DFT results

When Si8CGe7 (C2) is calculated with PBEsol (remark: doubtful: the gap is so narrow that the bands may be inverted), the electron effective mass is 0.27 m_0.